First-principles data

| Compound | Symmetry | Functional | Result |
|---|---|---|---|
| Ge1 Si3 | #115 | G₀W₀@r2SCAN, with spin-orbit coupling where it matters, at 300 K | p-type DOS effective mass m_d* at the G₀W₀ level 0.54 m_0 |
| SrCa2(PO4)2 | R-3m | HSE | net spin moment 0.00 Bohr magnetons per atom |